Calculated properties

At the HSE06 on r2SCAN geometries level, an O atom (neighbours Ga at 1.92 Å (which has 4 O), Ga at 2.00 Å (4 O), Ga at 2.05 Å (5 O), Zn at 2.20 Å (4 O); 2.88 Å from the defect) at an O vacancy (charge +1; the missing O was bonded to 3 Ga; nearest metals Ga at 1.6 Å, Ga at 2.1 Å, Ga at 2.2 Å, Ga at 3.1 Å and Zn at 3.3 Å) in amorphous Ga-Zn-O with Ga:Zn = 2:1 (remark: a learned potential made the glass; this form is never the stable one in HSE06) shows a s-projected atomic spin population (PAW sphere) of 0.004 electrons and a p-orbital spin population in the atom's PAW sphere of 0.044 electrons.

According to DD-RSH-CAM, Pb-site Fe (Fe_Pb) in Pb2ZrTiO6 [R3m, #160] (at the 3a Wyckoff position with 9 O nearest neighbours, average distance 2.77 Å) (remark: not converged with the cell's size; a lower state may be missing; less sure for a partly filled d or f shell; a charge may not be stable; the carriers may be the host's own; this method missed its lab check) has a (-/2-) level relative to the valence band maximum of 3.32 eV and a (-/2-) level's depth below the conduction band minimum of 1.10 eV.

At the HSE06 level, Ba on Hf's site next to Ti on Hf's site in monoclinic HfO2 [P21/c] (in its lowest form at each charge) (remark: the supercell may bias an open shell's anisotropy; not checked against measurements) shows a dE_f/dε_∥ ((001) biaxial strain, tension positive, charge state -3, EF = E_VBM) of -401 meV/% and a dE_f/dε (uniaxial stress ∥ [100], tensile ε > 0, q = -3, EF = E_VBM) of -239 meV/%.

According to PBE0-D3(BJ)/SMD//B3LYP-D4 with 12 explicit outer waters, [Pt(CH3N5)(OH)(H2O)2]⁺(aq) + CH2N5⁻(aq) ⇌ [Pt(CH2N5)2(H2O)2](aq) + H2O (ligand, in any protonation state: 5-aminotetrazolate) (remark: the same calculation in ωB97M-V/SMD missed its lab check; the method's mean absolute error on like measurements is 3.3 log units) has a log10 of the complex formation constant at 25 °C of 12.3.